DFT results

r²SCAN predicts that a substitutional Ge impurity at the Ga site complexed with a substitutional Li impurity at the Ga site (GeGa–LiGa) in wurtzite GaN (charge -1, atom: Ge with 4 N at 1.82 to 1.90 Å, part of the defect) has a Bader charge of Ge (ground state) of 2.02 e.
r²SCAN predicts that an additional germanium atom in the amorphous Hf₄₁Si₁₁N₄₈ matrix (relaxed from the largest voids, mean over sites) (remark: a learned potential made the glass) has a Bader charge of Ge (at the easiest hop's saddle) of -0.61 e, a Bader volume of Ge (at the easiest hop's saddle) of 23.4 Å³, a magnetic moment of Ge (at the easiest hop's saddle) of 0 μB and a distance from Ge to its nearest atom (at the easiest hop's saddle) of 2.11 Å.
r²SCAN predicts that an extra Ge atom in amorphous W39Si23N38 (relaxed from the largest voids, mean over sites) (remark: a learned potential made the glass) has a Bader charge of Ge (at rest) of 0.55 e, a Bader volume of Ge (at rest) of 15.3 Å³, a magnetic moment of Ge (at rest) of 0 μB and a distance from Ge to its nearest atom (at rest) of 1.98 Å.
r²SCAN gives substitutional germanium on an tungsten site in a-W₄N (mean over sites) (remark: a learned potential made the glass) a Bader charge of Ge of -0.50 e, a Bader volume of Ge of 15.9 Å³, a magnetic moment of Ge of 0 μB and a distance from Ge to its nearest atom of 2.53 Å.
r²SCAN gives Ge diffusion via vacancies in tetragonal WSi₂ (space group I4/mmm) (on Si's site, paired with a vacancy of Si) a Bader charge of Ge (in the lowest state) of -0.25 e, a magnetic moment of Ge (in the lowest state) of 0 μB, a relaxation volume (in the lowest state) of 0.0 Å³, a shortest Ge-W distance (in the lowest state) of 2.60 Å and a shortest Ge-Si distance (in the lowest state) of 2.72 Å.
r²SCAN predicts that a substitutional Ge impurity at the Al site complexed with a substitutional Hf impurity at the Al site (GeAl–HfAl) in wurtzite AlN (charge 0, atom: Ge with 3 N at 1.97 to 1.98 Å, part of the defect) has a Bader charge of Ge (ground state) of 1.03 e.
r2SCAN on r2SCAN+rVV10 geometries gives a surface Ge atom (bonded to H and 2 Ge, and to C of the adsorbate; 1.5 Å below the adsorbate-free surface's top heavy atom) beside reacted hexafluorobutadiene (inserted into a surface Ge-Si bond) on (OH + H)/Si₀.₅Ge₀.₅(100) (Si–OH and Ge–H on each dimer, alternate sides of the row) (coverage 0.82 per nm²) (remark: one random arrangement of the alloy; other products may be lower) a Bader charge of Ge (ground state) of 0.59 e and a Bader charge of Ge (with the core hole, counting its charge) of 0.39 e.
r2SCAN on r2SCAN+rVV10 geometries gives a surface Ge atom (bonded to 3 Ge, and to O of the adsorbate; 0.6 Å below the adsorbate-free surface's top heavy atom) beside intact adsorbed SiMe3(OMe) on bare Ge(100), with buckled dimers (p(2×2)) (coverage 0.78 per nm²) a Bader charge of Ge (ground state) of 0.30 e and a Bader charge of Ge (with the core hole, counting its charge) of 0.11 e.
r²SCAN gives substitutional germanium on an tungsten site in a-WSi₂ (mean over sites) (remark: a learned potential made the glass) a Bader charge of Ge of -0.24 e, a Bader volume of Ge of 16.1 Å³, a magnetic moment of Ge of 0 μB and a distance from Ge to its nearest atom of 2.42 Å.
r²SCAN predicts that Ge interstitial migration in tetragonal Ta₄N₃ (space group I4/mmm) (vacancy-ordered rock-salt structure) has a Bader charge of Ge (at the transition state) of -1.47 e, a magnetic moment of Ge (at the transition state) of 0 μB, a relaxation volume (at the transition state) of 25.0 Å³, a shortest Ge-Ta distance (at the transition state) of 2.38 Å and a shortest Ge-N distance (at the transition state) of 2.88 Å.
r²SCAN predicts that Ge on W's site in W2C (space group P-31m) has a Bader charge of Ge of 0.52 e, a magnetic moment of Ge of 0 μB, a relaxation volume of 1.0 Å³, a shortest Ge-C distance of 2.15 Å and a shortest Ge-W distance of 2.58 Å.
r²SCAN predicts that Ge interstitial migration in orthorhombic Mo₂C (space group Pbcn) (axes a < c < b) has a Bader charge of Ge (in the lowest state) of -0.25 e, a magnetic moment of Ge (in the lowest state) of 0 μB, a relaxation volume (in the lowest state) of 16.2 Å³, a shortest Ge-Mo distance (in the lowest state) of 2.36 Å and a shortest Ge-C distance (in the lowest state) of 2.37 Å.
r²SCAN gives an added Ge atom in MoP (space group P-6m2) (having taken the site of one P, which it pushed off) a Bader charge of Ge of -0.24 e, a magnetic moment of Ge of 0 μB, a relaxation volume of 20.7 Å³, a shortest Ge-P distance of 2.47 Å and a shortest Ge-Mo distance of 2.49 Å.
r²SCAN gives a substitutional Ge impurity at the La site (GeLa) in A-type La₂O₃ (charge -3, atom: Ge with 2 O at 2.00 to 2.09 Å and 2 La at 3.15 to 3.24 Å, part of the defect) a Bader charge of Ge (ground state) of 0.23 e.